With r²SCAN, we obtain for In2O3 (Ia-3) doped on O sites at an atomic ratio S/(S + O) = 4.17% (1.9×10²¹ cm⁻³) (periodic neutral impurities, r2SCAN lattice of the undoped host, spin-orbit coupling neglected) (remark: not checked against measurements) an Ev(doped) − Ev(undoped) for the lowest sublevel of the split edge of -0.148 eV, a spectral weight of the lowest sublevel of the split valence band edge of 14 %, a change in energy with doping of the next-to-lowest level arising from valence band edge splitting of -0.010 eV, a VBM spectral weight (second split component from the bottom) of 68 %, a doping-induced shift of the third-lowest level into which the valence band edge splits of 0.410 eV and a percentage spectral weight of the third-lowest split VBM level of 10 %.

Calculations on an O vacancy near the interface of amorphous La2O3 on amorphous HfO2 (5.7 Å into the amorphous La2O3 from interface 1, at a site bonded to 4 La, Fermi level at the VBM of amorphous La2O3, against O2 molecules) with HSE (remark: one site in one model; includes a wider rearrangement of the stack; not converged with the cell's size; not checked against measurements) yield a formation energy of the defect with charge q = -2 of 14.71 eV.

Calculations on an O vacancy in amorphous In-Ga oxide (In:Ga = 1:1) (180-atom sample no. 6) with DD-PBE0 + transition-state theory with r2SCAN prefactors (remark: a learned potential made the glass; not checked against measurements) yield a log10 of the frequency factor D0 for diffusion in cm²/s, charge +2, 100–400 °C of 0.0.

With RPBE//rev-vdW-DF2, we obtain for Ni(CH3N(CH3)CH2C(CH3)O) adsorbed on Al-terminated Ni2Al3(10-11) (remark: the same calculation in rev-vdW-DF2 missed its lab check) an energy of formation from Ni(s), CH4(g), H2O(g), NH3(g) and H2(g) of 4.69 eV.

With ωB97M-V/SMD//B3LYP-D4, we obtain for the first intermediate in the aqueous cleavage of the Si-O bond of Si(NH2)3-OSiH3 (a cluster model of silicon oxynitride) by H3PO4 with H3O⁺ (3 further explicit waters, etchant at 1 mol/L, its parts already together, associative path; at this point: adduct) a Wiberg bond order between the central Si and the leaving O of 0.71, an intrinsic atomic orbital (IAO) charge on the Si center of 1.81 e and an intrinsic atomic orbital (IAO) charge of the departing oxygen of -1.01 e.

With optB86b-vdW on r2SCAN geometries, we obtain for C-site Si in NbC (niobium monocarbide) in Fm-3m (chemical potentials bounded by the elemental phases or spontaneous vacancy formation, competing compounds not considered) (remark: not checked against measurements) a heat of solution of bulk silicon at the Nb-rich limit of 3.07 eV and a heat of solution of bulk silicon at the C-rich limit of 3.19 eV.

Calculations on the vacancy–Si complex (v_Ge–Si_Ge) in rutile germania (charge -3, spin 1/2, about C1 symmetry, nucleus: Si with 6 O at 1.76 to 1.81 Å, part of the defect, 1.8 Å from the atom with the most spin) with HSE (remark: the isotropic part lacks core polarization) yield an isotropic hyperfine constant a(²⁹Si) of 24.5 MHz and a ²⁹Si anisotropic HFCC A_aniso (A∥ = A_iso + 2A_aniso) of -0.79 MHz.

With r2SCAN+rVV10 on rev-vdW-DF2 geometries, we obtain for an ordered monolayer of the silanetriol C4H12O3Si (O-H* + R-Si(OH)3 → O-Si(OH)2R* + H2O, R = butyl) on 4H-SiC(0001), with one OH on each top Si atom (remark: not checked against measurements; on the hexagonally stacked one of this polytype's two terraces; the silanes aren't cross-linked; a small difference, which magnifies errors) a ΔE per added molecule (3.49 → 4.07 molecules/nm², ΔE < 0 favorable) of -0.6 eV and a ΔE per added molecule (4.07 → 4.88 molecules/nm², ΔE < 0 favorable) of 2.5 eV.